Simulation summary

We ran r²SCAN on copper tin oxide (Cu6SnO8) in #225 and found that its Curie-Weiss temperature θCW is -214 K.
When strontium silver nitride (Sr2AgN) in #166 is calculated with r²SCAN+rVV10, the mean Bader effective charge QB of Sr is 1.36 e, the mean Bader effective charge QB of Ag is -0.78 e and the mean Bader effective charge QB of N is -1.94 e.